Computed values

r²SCAN run on K2Te5 in #12 finished: energy of formation = -0.6 eV per atom
r²SCAN run on Mg3Ag6Zn in P4mm finished: energy of formation = -0.1 eV per atom
r2SCAN+rVV10 run on NbPtTe5 in #63 finished: energy of formation = -0.4 eV per atom
r²SCAN run on NiGeSb in #61 finished: energy of formation = -0.1 eV per atom
r²SCAN run on ScSn3 in #63 finished: energy of formation = -0.3 eV per atom
r2SCAN+rVV10 run on CsPaO3 in #221 finished: energy of formation = -3.4 eV per atom
r2SCAN+U run on Li4Co3Ti3O7(TeO6)(TeO3) in Cm finished: energy of formation = -2.1 eV per atom
r²SCAN run on Li4MgHg in #164 finished: energy of formation = -0.2 eV per atom
r2SCAN+rVV10 run on BaMn2O4 in P21/c finished: energy of formation = -2.5 eV per atom
r²SCAN run on Na2Zn2Si2O7 in Ama2 finished: energy of formation = -2.4 eV per atom
HSEsol run on RuIn32As7P24 in #1 finished: energy of formation = -0.3 eV per atom
HSE run on SrAl2S4 (strontium thioaluminate) in #70 finished: energy of formation = -1.6 eV per atom
r²SCAN run on CdZnTe2 in I-42d, no spin finished: energy of formation = -0.6 eV per atom
r2SCAN+rVV10 run on TiO(SO4) (titanyl sulfate) in #62 finished: energy of formation = -2.2 eV per atom [lab value: TiO(SO4) (phase not stated): formation enthalpy -1637 kJ/mol (298 K)]
r²SCAN run on Zr4BN3 in #166 finished: energy of formation = -1.6 eV per atom
r2SCAN+D4 run on HgC4N2H14Br4 in #14 finished: energy of formation = -0.4 eV per atom
r2SCAN+D4 run on Cd2TeI3 in #14 finished: energy of formation = -0.6 eV per atom
r²SCAN run on SmAl3(BO3)4 in #155 finished: energy of formation = -3.1 eV per atom
r2SCAN+rVV10 run on ZnAlSbTe in P3m1 finished: energy of formation = -0.4 eV per atom
r2SCAN+rVV10 run on SrZrO3 (strontium zirconate) in #63 finished: energy of formation = -3.7 eV per atom [lab value: SrZrO3 (Pnma): formation enthalpy -1767.3 kJ/mol, or -3.6634 eV/atom (298 K)]
r2SCAN+rVV10 run on BaC4O4 in I4/mcm finished: energy of formation = -1.3 eV per atom
GGA-PBEsol run on VCrC2 in #123 finished: energy of formation = -0.2 eV per atom
r²SCAN run on Zr6Cr7 in #12 finished: energy of formation = 0.1 eV per atom
r²SCAN run on RbScS2 in #166 finished: energy of formation = -2.0 eV per atom
r²SCAN run on Ce3As2S in #71 finished: energy of formation = -2.0 eV per atom
r2SCAN+rVV10 run on La2Ni7Al3 in #10 finished: energy of formation = -0.4 eV per atom
r2SCAN+rVV10 run on CuIn2AsTe2 in #119 finished: energy of formation = -0.3 eV per atom
r²SCAN run on Y17CrZr6O36 in #1 finished: energy of formation = -3.6 eV per atom
HSE run on TaNbO4 in #12 finished: energy of formation = -2.7 eV per atom
r2SCAN+rVV10 run on PtSnS in #198 finished: energy of formation = -0.7 eV per atom
r²SCAN run on Pd12Au3Sb in #123 finished: energy of formation = -0.1 eV per atom
r2SCANh run on wurtzite zinc selenide finished: energy of formation = -0.9 eV per atom [lab value: ZnSe (F-43m): formation enthalpy -38 kcal/mol (298 K)]